DFT results

When diffusion of the Ni self-interstitial along the coincidence interface of Si-terminated NiSi2(111) with Ta-terminated WC-type TaN(0001) (matched at 7:12 surface cells, rotated by 10.9°, TaN strained by -1% and -1%) is calculated with RPBE (remark: the same calculation in r2SCAN missed its lab check; an idealized interface), the energy of the defect at the boundary minus that of the same defect in bulk NiSi₂ is -1.71 eV.

We ran RPBE on diffusion of the Si self-interstitial along the metastable form of the coincidence interface of Si-terminated NiSi2(111) with N-terminated TiN(111) (matched at 7:12 surface cells, rotated by 10.9°, TiN strained by -2.8% and -2.8%) (remark: the same calculation in r2SCAN missed its lab check; an idealized interface; the defect's lowest form includes an antisite, and might come apart; the clean interface may be only metastable) and found that its energy of the defect at the boundary minus that of the same defect in bulk NiSi₂ is -3.51 eV.